DFT results

low-density non-crystalline InGaZnO4 (mass density 5.24 g/cm³), In atom (bonded to 6 O; 3.34 Å from the defect) at an O vacancy (charge 0; the missing O was bonded to 2 Ga and 1 Zn; nearest metals Zn at 1.5 Å, Ga at 1.5 Å, Ga at 2.6 Å, In at 3.3 Å and In at 3.8 Å) by HSE06 on r²SCAN geometries (remark: such values missed their lab check, which had only other elements; a learned potential made the glass; includes a lasting rearrangement of the glass) → quadrupole coupling C_Q of ¹¹⁵In -333 MHz
initially bare Ru(0001), after adsorbing 11.9 Cl per nm², removal of one surface atom as RuCl3(g), 0.76 nm² cell by RPBE//r²SCAN+rVV10 (remark: not checked against measurements; an upper bound) → removal energy (at the easiest site found, with any ligands taken from the surface) 1.01 eV
O interstitial in amorphous In-Ga-Zn-O (In:Ga:Zn = 1:3:2), site forming a peroxide in charge state 0, one O bonded to Ga (1.92 Å) and Zn (2.12 Å), the other to Ga (1.89 Å) and Zn (2.00 Å) by HSE06 (remark: a learned potential made the glass; not checked against measurements, and a related check on crystals missed; one site in one model) → transition level above valence band (0/-2) 1.72 eV
amorphous phase of In-Ga-Zn-O with 1:1:2 cation stoichiometry, O atom (neighbours Ga at 1.81 Å (which has 4 O), Zn at 2.04 Å (4 O), In at 2.13 Å (5 O)), defect-free, melt-quenched sample 2, broadened by 1 eV, energy scale aligned to the experimental peak of ZnO by LAK with a full core hole on r²SCAN geometries (remark: such values missed their lab check; a learned potential made the glass) → onset of the O K-edge absorption (where the cross-section reaches 0.25 Mb) 531.57 eV, centroid of the O K-edge absorption (over 528 to 548 eV) 538.35 eV, peak energy of the O K-edge absorption (1st of 3 peaks) 534.1 eV, peak energy of the O K-edge absorption (2nd of 3 peaks) 536.4 eV, peak energy of the O K-edge absorption (3rd of 3 peaks) 544.8 eV
hydroxylated (-111) face of monoclinic-phase ZrO2 bearing 4.5 bridging OH groups per square nanometer, C atom (in CH3O3S; bonded to 3 H and S) of the adsorbed product of the step OH* + MeSO3H → O3SMe* + H2O, adsorbed at a surface density of 0.75 × 10¹⁴ per cm² by r²SCAN ΔSCF on r²SCAN+rVV10 geometries (remark: not checked against measurements; the product may have lower forms) → core-level C 1s binding-energy shift (relative to C bonded to 3 H and S in gaseous MeSO3H) -1.04 eV, initial-state part of the C 1s shift (relative to C bonded to 3 H and S in gaseous MeSO3H) 0.06 eV, final-state (screening) part of the C 1s shift (relative to C bonded to 3 H and S in gaseous MeSO3H) -1.10 eV
aqueous conversion of [Sr(C2O4)(H2O)6] (square antiprismatic, singlet, ligand bound by 2 carboxyl O) to [Sr(C2O4)(H2O)6] (capped octahedral, singlet, ligand bound by 1 carboxyl O), ligand, in any protonation state: oxalate by PBE0-D3(BJ)/SMD//B3LYP-D4 with no outer waters (remark: not checked against measurements) → standard Gibbs energy change at 25 °C 5.5 kJ/mol
gas-phase dissociation ZnEt(SH)⁺ → Zn(SH)⁺ + C2H5 by ωB97M-V//ωB97X-D3(BJ) (remark: not checked against measurements) → dissociation energy at 0 K 1.95 eV
wurtzite aluminium nitride, Cl substituting for N (ClN), in the q = +2 charge state by r²SCAN + T-matrix (remark: not checked against measurements; the defect's scattering is probably a little low; a weak resonance can come from the cell's size) → resonant phonon-scattering frequency 5.0 THz
6-atom Ni cluster on α-SiO2(101) (cristobalite) with a surface F density of 4.9 nm⁻², most stable configuration found, no reaction with the surface by rev-vdW-DF2 (remark: the same calculation in r2SCAN+rVV10 missed its lab check; an atom lies within the surface; includes the cost of raising sunken adatoms to the surface; rests on an intact structure that is metastable against reacting with the surface) → binding energy per atom against isolated adatoms (positive if bound) 1.54 eV, energy to detach one atom as an isolated adatom 1.79 eV
gas-phase reaction MoCl5(OMe2) → MoCl5 + Me2O by ωB97M(2)//PBE0-D3(BJ) (remark: this method missed its lab check) → bond dissociation enthalpy at 298 K 68.9 kJ/mol
CHCHCHCC on the Al-terminated (100) surface of RuAl by RPBE//rev-vdW-DF2 (remark: the same calculation in rev-vdW-DF2 missed its lab check) → formation energy (against CH4(g) and H2(g)) 8.19 eV
the aqueous half-reaction [Ru(HO2)2(H2O)4]²⁺ + e⁻ ⇌ [Ru(HO2)2(H2O)4]⁺, ligand, in any protonation state: peroxide by PBE0-D3(BJ)/SMD//B3LYP-D4 with no outer waters and a literature proton hydration energy (remark: the same calculation in ωB97M-V/SMD missed its lab check; the method's mean absolute error on like measurements is 0.38 V) → standard reduction potential vs SHE 1.13 V
the aqueous cleavage of the Si-H bond of SiH2(GeH3)-H (a cluster model of SiGe) by water, 3 further explicit waters, in pure water, direct path with no adduct by ωB97M-V/SMD//B3LYP-D4 (remark: this method missed its lab check) → Gibbs energy of the reactant complex relative to the separated reactants (25 °C) 22.8 kJ/mol, Gibbs energy of the transition state relative to the separated reactants (Si-O forms, Si-H breaks and 4 H transfers, 25 °C) 130.4 kJ/mol, Gibbs energy of the product complex relative to the separated reactants (25 °C) -34.0 kJ/mol
single gas-phase pair of neutral Hf and Ir atoms, lowest state identified, spin-unrestricted SCF by scalar-relativistic LDA (remark: unlike r2SCAN's) → net number of unpaired spins (0.6 Å apart) 3, net number of unpaired spins (0.9 Å apart) 1
the gas-phase reaction CuMe → Cu + Me by a collision-limit estimate on PBE0-D3(BJ) (remark: not checked against measurements) → log10 of an upper bound on the high-pressure rate constant in s⁻¹ (200 °C) -9.2, log10 of an upper bound on the high-pressure rate constant in s⁻¹ (300 °C) -4.8, log10 of an upper bound on the high-pressure rate constant in s⁻¹ (400 °C) -1.7
m-hafnium dioxide, Zr substituting for Hf neighboring H at an interstitial site (Zr_Hf–H_i), in the q = +1 charge state by r²SCAN → Bader charge of O (one atom 1.2 Å from the defect's centre) -1.34 e, Bader charge of O (one atom 1.8 Å from the defect's centre) -1.36 e, Bader charge of O (mean over 2 atoms 2.1 Å from the defect's centre) -1.33 e, Bader charge of O (one atom 2.6 Å from the defect's centre) -1.31 e, Bader charge of Hf (one atom 2.7 Å from the defect's centre) 2.64 e, Bader charge of O (one atom 2.7 Å from the defect's centre) -1.30 e
CH3NH(ad) → CH3N(ad) + H(ad) on β-Mo2N(001) (Mo/N-terminated) by RPBE//rev-vdW-DF2 (remark: not checked against measurements) → reaction energy (each species adsorbed separately) -0.09 eV
sulfur adatom on free-standing single-layer 1T-HfS2 by dielectric-dependent range-separated hybrid r²SCAN → most stable charge with Fermi level in mid gap 0.00 e, highest stable charge 2 e, lowest stable charge -2 e
wurtzite GaN with O on 6.25% of the anion sites and compensating vacancies on 2.08% of the cation sites, stress-free, Ga47N45O3 cell by r²SCAN+rVV10 → density 6.058 g/cm³, effective polar phonon frequency (perpendicular to c) 553 cm-1, effective polar phonon frequency (along c) 519 cm-1
amorphous ternary oxide containing indium and zinc in a mole ratio of 1 to 1, Zn atom (neighbours O at 2.04, 2.06, 2.17 and 2.21 Å; H at 1.65 Å; nearest metal Zn at 2.96 Å; 1.65 Å from the defect) at interstitial H (charge -1; as H on metal; nearest metals Zn at 1.7 Å, Zn at 1.8 Å, In at 2.8 Å, Zn at 2.9 Å and Zn at 3.1 Å) by r²SCAN (remark: such values missed their lab check; a learned potential made the glass; usually not the lowest form at this charge) → quadrupole coupling C_Q of ⁶⁷Zn -14.8 MHz, field-gradient asymmetry η 0.64
Sc-substituted AlN in the zinc blende structure, with a Sc cation site fraction of 41.7%, stress-free, Al28Sc20N48 SQS supercell, one configuration by r²SCAN+rVV10 → volume per cation site 23.90 Å³
gas-phase silylation reaction TaCl5 + SiH2Cl2 → Ta(SiHCl2)Cl4 + HCl by transition-state theory with Eckart tunneling on CCSD(T)//ωB97X-D3(BJ) (remark: not checked against measurements; its basis overbinds saddles with such heavy atoms, so the barrier is probably too low) → log10 of the rate constant in cm³ molecule⁻¹ s⁻¹ (100 °C, high-pressure limit) -36.1, log10 of the rate constant in cm³ molecule⁻¹ s⁻¹ (200 °C, high-pressure limit) -31.5, log10 of the rate constant in cm³ molecule⁻¹ s⁻¹ (300 °C, high-pressure limit) -28.5, log10 of the rate constant in cm³ molecule⁻¹ s⁻¹ (400 °C, high-pressure limit) -26.4
amorphous phase of In-Ga-Zn-O with 2:1:1 cation stoichiometry, O atom (bonded to 1 In, 1 Ga and 1 Zn at 1.78 to 2.13 Å), pristine, quenched model 7 by HSE06 on r²SCAN geometries (remark: such values missed their lab check; a learned potential made the glass) → quadrupole coupling C_Q of ¹⁷O 3.87 MHz
an isolated pair of neutral Fe and Rb atoms, lowest electronic state found, classical scattering by the repulsive part of the potential, by centre-of-mass energy by scalar-relativistic PBE0 (remark: not checked against measurements) → momentum-transfer cross section (at 100 eV) 3.79 Å², momentum-transfer cross section (at 300 eV) 2.38 Å², momentum-transfer cross section (at 1000 eV) 1.31 Å², momentum-transfer cross section (at 3000 eV) 0.663 Å²
gaseous S3, name: trisulfur by ωB97M-V//ωB97X-D3(BJ) → S 3p share of the orbital emptied by vertical ionization 95 %, root-mean-square radius of the orbital emptied by vertical ionization 1.6 Å
cubic cadmium(II) telluride (F-43m), (111)[1-10] shear loading, all other σ_ij = 0 by r²SCAN → shear modulus (at small strain) 10.5 GPa
surface reaction cyclo[CH2CH2CH2CH2CHCH]* → cyclo[CH2CH2CH2CHCHCH]* + H* over the Si-terminated (110) plane of Mo3Si by r²SCAN+rVV10//rev-vdW-DF2 (remark: the same calculation in rev-vdW-DF2 missed its lab check) → activation barrier from the adsorbed reactant 0.49 eV, energy of the transition state relative to the gas-phase reactant -0.19 eV
isolated Ir adatom at the A step of stepped Rh(111) (square microfacet) by PBEsol (remark: the same calculation in r2SCAN+rVV10 missed its lab check on barriers; the adatom is metastable, as it's lower once it enters or rearranges the surface) → hopping barrier on the upper terrace 0.258 eV, hopping barrier along the step's foot 0.953 eV, barrier for descending the step by a hop, from its upper edge 0.774 eV, Ehrlich-Schwoebel barrier by a hop (descent saddle less terrace saddle) 0.422 eV, barrier for descending the step by exchange, from its upper edge 0.204 eV, Ehrlich-Schwoebel barrier by exchange (descent saddle less terrace saddle) -0.148 eV
adsorbate-free CoSi2(111) cut to expose an intact Si-Co-Si sandwich layer, C atom (in C4CoO4; bonded to O and Co, and to Co of the surface) of reacted Co2(CO)8 (split into 2 × C4CoO4 (on Co and Si)), adsorbed at a surface density of 0.91 × 10¹⁴ per cm² by r²SCAN on r²SCAN+rVV10 geometries (remark: other products may be lower) → Bader charge of C (ground state) 0.71 e, Bader charge of C (with the core hole, counting its charge) 0.00 e, adsorbate's gain of Bader electrons with the core hole (which overstates the charge transfer) 1.03
amorphous In-Ga-Zn oxide (In:Ga:Zn = 4:2:3), Ga atom (bonded to 4 O; 3.31 Å from the defect) at interstitial H (charge -1; as a hydroxyl; nearest metals In at 2.6 Å, In at 2.7 Å, In at 2.8 Å, In at 2.8 Å and Zn at 3.1 Å) by r²SCAN (remark: such values missed their lab check; a learned potential made the glass; it may ionize in a larger cell; metals trap two of the electrons, and in HSE06 such forms are almost never as stable as charge +1; includes a lasting rearrangement of the glass) → quadrupole coupling C_Q of ⁷¹Ga -24.0 MHz, field-gradient asymmetry η 0.79
Mo(110)-(2×1)-O (θ = 1/2, 3-fold hollow sites), surface Mo atom (bonded to O and 10 Mo, and to Ru of the adsorbate; 1.1 Å below the adsorbate-free surface's top heavy atom; one of 2 alike) beside reacted (benzene)(1,3-cyclohexadiene)ruthenium (split into C6H8Ru (on Mo and O) and C6H6 (with no bond to the surface)), adsorbed at a surface density of 0.89 × 10¹⁴ per cm² by r²SCAN on r²SCAN+rVV10 geometries (remark: other products may be lower) → Bader charge of Mo (ground state) 0.48 e, Bader charge of Mo (with the core hole, counting its charge) 0.03 e, range of the initial-state Mo 3d5/2 shifts over the like atoms (highest less lowest) 0.14 eV
Ta (Im-3m), free-standing 1.15 nm thick (111) film, 12 atomic layers by r²SCAN (remark: not checked against measurements; magnetic here, unlike the bulk, perhaps spuriously) → excess energy over the bulk crystal (0 K) 0.573 eV/atom, excess energy per nominal surface area (0 K) 2.91 J/m²